Calculated properties

- tetragonal TaRh<sub>2</sub>Ga(110) surface (P4/mmm), 4.1 Å thick: r2SCAN+SOC E<sub>vac</sub> − E<sub>F</sub> 4.47 eV
- rhombohedral YNi<sub>2</sub>CuGa<sub>4</sub>(11-20) surface (R-3m), 4.1 Å thick: LDA E<sub>vac</sub> − E<sub>F</sub> 4.54 eV
- NbMo4 (Fmmm), (010) surface, 4.5 Å film: N12 E<sub>vac</sub> − E<sub>F</sub> 4.17 eV
- monoclinic LaPd<sub>2</sub>Sn<sub>2</sub>(110) surface (C2/m), 13.0 Å thick: r2SCAN E<sub>vac</sub> − E<sub>F</sub> 4.52 eV
- monoclinic Ni<sub>3</sub>Si<sub>4</sub>(010) surface (C2/m), 7.2 Å thick: HSE06 E<sub>vac</sub> − E<sub>F</sub> 5.10 eV
- Pt<sub>3</sub>Zn<sub>2</sub>, (0001)-oriented slab, ~11 Å thick ({111} of the parent cubic lattice), outermost Pt replaced by Rh: sX-LDA (remark: doubtful) E<sub>vac</sub> − E<sub>F</sub> 5.32 eV
- Sr4Zn (I4/m), (101) surface, 7.5 Å film: PBEsol E<sub>vac</sub> − E<sub>F</sub> 2.52 eV
- orthorhombic K<sub>2</sub>PdS<sub>2</sub>(100) surface (Immm), 5.4 Å thick: PBEsol (remark: doubtful) E<sub>vac</sub> − E<sub>F</sub> 2.78 eV
- SnAsTe<sub>3</sub>, point defect Pb<sub>As</sub> in a sheet, substituted fraction x = 1/7: PBEsol (remark: doubtful) E<sub>vac</sub> − E<sub>F</sub> 4.89 eV
- cubic BaSrPdAg(110) surface (F-43m), 16.2 Å thick: LDA E<sub>vac</sub> − E<sub>F</sub> 2.47 eV
- Ti<sub>3</sub>WIr<sub>2</sub>, (110)-oriented slab, ~9 Å thick ({110} of the parent cubic lattice), outermost Ir replaced by Ni: r2SCAN E<sub>vac</sub> − E<sub>F</sub> 4.33 eV
- LiGaSi (F-43m), (110) surface, 10.3 Å film: LDA E<sub>vac</sub> − E<sub>F</sub> 4.39 eV
- rhombohedral VSb<sub>3</sub>Se<sub>8</sub> (R-3m), atomically thin sheet, N = 2 layers: rVV10 E<sub>vac</sub> − E<sub>F</sub> 5.71 eV
- orthorhombic Mg<sub>4</sub>La<sub>2</sub>PtCu(010) surface (Amm2), 10.8 Å thick: mBEEF E<sub>vac</sub> − E<sub>F</sub> 3.29 eV
- cubic LaScGa<sub>2</sub>(110) surface (Fm-3m), 12.5 Å thick: HISS E<sub>vac</sub> − E<sub>F</sub> 3.59 eV
- LaPdNiSb2 (P4/nmm), (100) surface, 4.6 Å film: r2SCAN+rVV10 E<sub>vac</sub> − E<sub>F</sub> 4.21 eV